Si–Ge bond oxidation in Si(GeH3)2F-GeH3 (SiGe model cluster) by aqueous HO2⁻ (3 extra explicit H2O, [etchant] = 1 M, multistep oxidation pathway) was studied in LC-ωPBE-D3(BJ)/SMD//B3LYP-D4 (remark: this method missed its lab check; the change with temperature is unreliable; rough, as its top isn't a saddle; ωB97M-V's barriers for Ge and SiGe are far above those from measured etch rates), where its log10 of the Eyring rate constant per bond (s⁻¹) at 80 °C and 1 M etchant equals 5.9.
Randomly distributed substitutional Rh on Si sites in rhodium silicide (RhSi) in P2_13 (concentration 12% on the silicon sublattice, 6.2 per 100 sites overall) was studied in r2SCAN on PBEsol geometries, where its g(EF), electronic density of states per atom at the Fermi level equals 0.46 states/(eV atom).
Within r2SCAN with HSE06 band edges, Pb-site Ga (Ga_Pb) in tetragonal PTO (remark: a further charge may be stable; this method missed its lab check) is found to have a most positive thermodynamically stable charge state of 1 e and a lowest stable charge state of -1 e.
Within HSE06//r2SCAN+rVV10, a single Mn adatom on 1L-WSe2 (remark: the same calculation in r2SCAN+rVV10 missed its lab check on barriers) is found to have a minimum activation energy for surface diffusion by hopping of 0.008 eV.
Tris(acetylacetonato)ruthenium adsorbed on amorphous Si3N4 surface with 4.3 NH2 nm⁻² and 4.3 NH nm⁻² (supercell area 2.33 nm², p_gas = 10 Pa) was studied in transition-state theory on rev-vdW-DF2//r2SCAN+rVV10 (remark: not checked against measurements; one patch of a glass that a learned potential made; the slab has a lower form), where its log10 of the equilibrium fractional coverage of the molecular (non-dissociated) precursor state at 250 °C, ignoring its reactions equals -7.8.
Within r2SCAN-D4//ωB97X-D3(BJ), the gas-phase dissociative electron attachment e⁻ + RuCpH(CO)2 → RuCpH(CO)⁻ + CO (remark: not checked against measurements) is found to have a thermochemical threshold Eth(0 K) of 1.17 eV.
H_i in a-InGaZnO4 (independent structural model 1 with 168 atoms) was studied in r²SCAN (remark: a learned potential made the glass; the activation energy is too high, to judge by measurements), where its long-range migration barrier from the lowest-energy site, charge state +1 equals 1.33 eV.
A surface Mo atom (bonded to 10 Mo, and to 2 F and N of the adsorbate; 0.1 Å above the adsorbate-free surface's top heavy atom) beside reacted NF3 (split into N (on Mo) and 3 × F (on Mo)) on clean Mo(110) (coverage = 0.89/nm2) was studied in RPBE ΔSCF on r2SCAN+rVV10 geometries (remark: its lab check passed, but had no case like this; other products may be lower), where its Mo 3d5/2 binding energy (referenced to the Fermi level, calibrated to one measured line) equals 228.10 eV and its Mo 3d5/2 BE shift from the substrate signal equals 0.21 eV.
Within r²SCAN, diffusion of the Sc self-interstitial along the Σ11 (113)[1-10] symmetric tilt grain boundary in L12 Al3Sc (remark: not checked against measurements; a path might leave an antisite behind) is found to have a barrier height for diffusive migration along [1-10] of 1.60 eV.
Within r2SCAN+rVV10, BuSH adsorbed on diamond(100)-(2×1), with one H on each dimer atom (coverage 0.99 × 10¹⁴ cm⁻², molecular state) (remark: not checked against measurements) is found to have an electronic adsorption energy ΔE_ads, exothermic negative of -0.47 eV.
Ba3Hg10In in Immm (r2SCAN structure, axes a < b < c) was studied in HSE06 + Boltzmann transport with a constant relaxation time (remark: the same calculation in r2SCAN missed its lab check on Hall coefficients for a constant mean free path; a component's sign depends on the scattering that is assumed), where its ordinary Hall coefficient for B ∥ a and ωcτ ≪ 1 at 295 K (RH < 0 for electrons) equals 1.49 ×10⁻¹⁰ m³/C, its low-field ordinary Hall constant at 295 K for a field applied along the b direction (positive if hole-like) equals -0.052 ×10⁻¹⁰ m³/C, its low-field ordinary Hall coefficient RH at 295 K for B ∥ c equals -5.42 ×10⁻¹⁰ m³/C and its ordinary Hall coefficient R0 in the weak-field limit at 295 K, averaged over directions (negative for electron-like carriers) equals -1.33 ×10⁻¹⁰ m³/C.
gaseous MoCl4(thf)2 (thf: tetrahydrofuran) was studied in ωB97M-V//PBE0-D3(BJ), where its spin multiplicity of the ground state equals 3.
Within LDA, lanthanum-doped wurtzite Al0.75Sc0.25N (16.7% of cation sites) ((0001) film, 0% epitaxial strain, one Al28Sc12La8N48 SQS supercell) (remark: the same calculation in r2SCAN+rVV10 missed its lab check) is found to have an ordinary component of the high-frequency dielectric tensor, E ⊥ c of 6.24 and an out-of-plane optical dielectric constant (parallel to c) of 6.36.
Gd-substituted polar orthorhombic ZrO2 with Gd on 6.25% of cation sites and 1.56% of the O sites vacant to compensate it ((001) film, 0% biaxial strain, Zr30Gd2O63 SQS cell, single domain, axis 1 = long axis, axis 3 ∥ P (fluorite reference)) was studied in r2SCAN+rVV10, where its clamped-ion e33 equals 0.61 C/m2, its internal-strain contribution to the piezoelectric constant e33 equals -1.85 C/m2 and its elastic stiffness coefficient C33, clamped-ion contribution equals 421 GPa.
the aqueous cleavage of the Ge-Ge bond of Ge(GeH3)2(OH)-GeH3 (a cluster model of germanium) by HF2⁻ (3 further explicit waters, etchant at 1 mol/L, direct path with no adduct) was studied in B3LYP-D4/C-PCM (remark: this method missed its lab check; ωB97M-V's barriers for Ge and SiGe are far above those from measured etch rates), where its increase in Gibbs energy at 25 °C across the pair of points setting the barrier in ωB97M-V equals 135.8 kJ/mol.
Within HSE06, interstitial Si in alpha-quartz SiO2 in P3221 (in its lowest form at each charge) (remark: a doubtful state; depends on the cell's size; an unsure charge correction; energies and stresses disagree on it; not checked against measurements) is found to have a d(ET − EV)/dp, +4/+2 level of 53 meV/GPa and a rate of change with pressure of EC − ET for the (+4/+2) level of 52 meV/GPa.
gaseous SiCl2(NHMe2) was studied in PBE0-D3(BJ), where its molecular dipole equals 6.05 D, its HOMO eigenvalue equals -6.31 eV, its computed ΔE_HOMO-LUMO equals 5.69 eV, its zero-point vibrational correction equals 261.1 kJ/mol, its standard entropy S° at 298 K equals 384 J/(mol K) and its calculated harmonic wavenumber of the strongest IR absorption band equals 445 cm-1.
gaseous PbOF (name: fluorooxolead) was studied in ωB97M-V//ωB97X-D3(BJ) (remark: not checked against measurements; unsure, as CCSD(T) disagrees), where its EA_v equals 2.34 eV.
the gas-phase dissociative ionization e⁻ + NbOCl → NbCl⁺ + O + 2 e⁻ was studied in B2GP-PLYP-D3(BJ)//ωB97X-D3(BJ) (remark: not checked against measurements), where its thermochemical threshold Eth(0 K) equals 14.83 eV.
Within RPBE on rescaled r2SCAN geometries, N hopping between interstitial positions in hafnium (Hf) in P6_3/mmc (remark: the same calculation in r2SCAN missed its lab check on diffusivities) is found to have a migration barrier for 3D diffusion without ZPE correction of 2.49 eV and an Em for 3D diffusion (incl. r2SCAN ZPE) of 2.47 eV.
Within LAK with a full core hole on r2SCAN geometries, an O atom (of a hydroxyl; neighbours In at 2.17 Å (which has 5 O), In at 2.34 Å (6 O), In at 2.59 Å (7 O); H at 0.980 Å; 0.98 Å from the defect) at interstitial H (charge +1; as a hydroxyl; nearest metals In at 2.7 Å, In at 2.7 Å, In at 2.9 Å, Ga at 2.9 Å and In at 3.0 Å) in amorphous In-Ga-O with In:Ga = 1:1 (1 eV broadening, energies calibrated against the measured ZnO peak) (remark: not checked against measurements; a learned potential made the glass) is found to have an O K-edge XAS peak cross-section (1st of 2 peaks) of 1.41 Mb and a σ_peak (O K-edge, 2nd of 2 peaks) of 1.10 Mb.
Within optB88-vdW on rev-vdW-DF2 geometries, an ordered monolayer of the thiol C11H24S (R-SH → RS* + ½ H2, R = undecyl) on clean Cu(100) (5.26 molecules per square nanometre, with 2 in the computational cell) (remark: not checked against measurements; without the metal adatoms that real thiolates bind) is found to have an average reaction energy per adsorbate (uncoated surface and gas as reference, negative = favourable) of -2.63 eV.
Within LAK on r2SCAN geometries, an O atom (neighbours Ga at 1.81 Å (which has 5 O), Ga at 1.81 Å (4 O), Ga at 2.28 Å (4 O); 4.45 Å from the defect) at an O vacancy holding one H (charge 0; as H on metal; the missing O was bonded to 3 Ga; nearest metals Ga at 1.8 Å, Ga at 1.9 Å, Ga at 2.3 Å, Ga at 2.9 Å and Ga at 3.3 Å) in amorphous Ga-Zn-O with Ga:Zn = 5:1 (remark: a learned potential made the glass; this form is never the stable one in HSE06) is found to have a l = 0 component of the spin population in the atom's PAW augmentation sphere of 0.004 electrons and a p-electron spin moment of the atom within its PAW sphere of 0.040 electrons.
Within HSE06, amorphous Ga-Zn-O (Ga:Zn = 2:1) containing one interstitial O2 molecule (void-adjacent site whose q = 0 configuration is triplet O2 bound end-on to Zn, O–Zn = 2.49 Å, distal O not metal-bound) (remark: a learned potential made the glass; not checked against measurements, and a related check on crystals missed; one site in one model) is found to have a (0/2-) charge transition level below the CBM of 1.54 eV, a (0/-) charge transition level below the CBM of 1.66 eV and a (-/2-) charge transition level below the CBM of 1.43 eV.
Within r2SCAN+rVV10, the reaction SiH2(g) → SiH2* (addition to dangling bonds; the Si atom bridges the two sites) at the two atoms of one dimer (bare Si and bare Si) on 2×1-reconstructed clean Si(001) (2.36 nm² simulation cell) (remark: a structure isn't fully relaxed) is found to have a zero-point energy correction to the reaction energy from the separated reactants to the product of 0.16 eV.
Within LAK, BeHfSi in P6_3/mmc (cell and coordinates from the r²SCAN meta-GGA) is found to have a ρ₀λ product along a (constant mean free path approximation) of 42.3 ×10⁻¹⁶ Ω m², a ρ₀λ product along c (constant mean free path approximation) of 41.1 ×10⁻¹⁶ Ω m² and a product of bulk resistivity and electron mean free path ρ0λ (constant λ, conductivity averaged over directions) of 41.9 ×10⁻¹⁶ Ω m².
Within B2GP-PLYP-D3(BJ)//ωB97X-D3(BJ), the gas-phase DEA reaction SbO(OH)2 + e⁻ → Sb(OH)2 + O⁻ (remark: not checked against measurements) is found to have a thermochemical threshold Eth(0 K) of 1.77 eV.
Interstitial Ta (Ta_i) in ordered Hf0.5Zr0.5O2 in Cmmm was studied in DD-RSH-CAM, where its minimum Ta–O interatomic distance in charge state -1 equals 2.16 Å, its minimum Ta–O interatomic distance in charge state -2 equals 2.17 Å and its minimum Ta–O interatomic distance in charge state -3 equals 2.18 Å.
Within transition-state theory on r2SCAN+rVV10, bis(ethylcyclopentadienyl)ruthenium adsorbed on a full inhibitor layer of acetic acid (bound by AcOH + OH* → C2H3O2* + H2O; 3.4 per nm²) on amorphous WO3 with 4.1 OH per nm² (a model of tungsten's native oxide) (1.46 nm² cell) (remark: not checked against measurements; may be too low, as electrons probably enter the slab's coarsely sampled conduction band; one patch of a glass that a learned potential made; with estimated vibrations) is found to have an Arrhenius parameter Ea of molecular desorption at 250 °C of 0.78 eV, a log10 of the attempt frequency for molecular desorption in s⁻¹ at 250 °C of 18.2, a lg(k_des/s⁻¹), molecular desorption, T = 150 °C of 8.9, a lg(k_des/s⁻¹), molecular desorption, T = 250 °C of 10.7 and a lg(k_des/s⁻¹), molecular desorption, T = 350 °C of 11.9.
Within rev-vdW-DF2, the adsorbed-state conversion of Ti(NH2)Cl4 into Ti(HCl)(NH)Cl3 on (100)-oriented TiN with nitrogen/titanium surface termination (remark: this method puts whole depositions too far uphill) is found to have a ΔEr (each adsorbed species calculated separately) of 1.28 eV.
Within r2SCAN+rVV10, the reaction F(g) → F(surface) on F adsorbed on clean W(110), coverage 3.5 nm⁻² (in-plane supercell area: 0.85 nm2) (remark: this method missed its lab check) is found to have a mean reaction energy between zero coverage and this coverage of -5.06 eV.
Within rev-vdW-DF2 on r2SCAN+rVV10 geometries, single Ir atom on freestanding graphene with a divacancy whose 4 edge carbons each bind a single H (remark: the same calculation in r2SCAN+rVV10 missed its lab check) is found to have a relative energy of the permeation transition state (reference: isolated atom) of -2.53 eV and a transition-state energy of through-layer migration, adatom on the pristine layer as reference of -1.02 eV.